Computed values

Compound; Case; Method; Remark; Result
step NH3* + O* → NH2* + OH* on Ru(10-15) with a preadsorbed O coverage of 8.9 nm⁻²; cell cross-section 1.35 nm^2; rev-vdW-DF2; "this method missed its lab check on clean surfaces' barriers; the layer rearranges into a higher form than its reference, and a lower one may exist; the search may have missed a lower arrangement of the layer"; "activation barrier from the separately adsorbed reactants 1.16 eV; reverse activation barrier from the separately adsorbed products 1.21 eV; energy of the transition state less that on the clean surface, both relative to the gas 1.27 eV"
Langmuir-Hinshelwood step O* + C5H5* → OH* + cyclo[CCHCHCHCH]* on the (110) facet of Mo; -; rev-vdW-DF2; this method missed its lab check; activation barrier from the separately adsorbed reactants 1.51 eV